Simulation summary

We ran r2SCAN+rVV10 on O2 adsorbed on bare Rh(111) (coverage 1.01 per nm², intact) (remark: this method missed its lab check) and found that its adsorbate binding energy Eb (more negative = stronger binding) is -1.69 eV.
When the reaction [C6H5S]* + MoCl5 → Cl* + [C6H5S]MoCl4 at a full inhibitor layer of benzenethiol (bound by PhSH + OH* → C6H5S* + H2O; 2.7 per nm²) on amorphous Al₂O₃ with 7.2 OH per 100 Å² of surface (1.11 nm² supercell, gas pressure 10 Pa) is calculated with transition-state theory on r2SCAN+rVV10 (remark: not checked against measurements; a higher saddle may lie on the way; a lower path may exist; from a constrained structure, not a true saddle; in the adsorbed product the ligand only bridges to the surface; one patch of a glass that a learned potential made; the slab has a lower form; the top may be a constrained point on the way into the layer; with estimated vibrations), the log10 kr (reverse reaction, kr in s⁻¹) at 400 °C is 7.0.
When gaseous OsH (name: osmium monohydride) is calculated with B2GP-PLYP-D3(BJ)//ωB97X-D3(BJ) (remark: not checked against measurements; a ground state's spin is unsure; spin-contaminated), the adiabatic EA is 0.76 eV and the vertical photodetachment energy of the anion is 0.75 eV.
We ran PBEsol ΔSCF on r2SCAN+rVV10 geometries on a Si atom (in Cl2Si; bonded to 2 Cl, and to Ru of the surface) of reacted SiCl4 (split into Cl2Si (on Ru) and 2 × Cl (on Al and Ru)) on clean RuAl(110) surface (at a coverage of 1.00/nm²) (remark: its lab check passed, but had no case like this; other products may be lower) and found that its Si 2p3/2 core-electron binding energy (CEBE) from EF on a scale anchored to one measured line is 100.77 eV.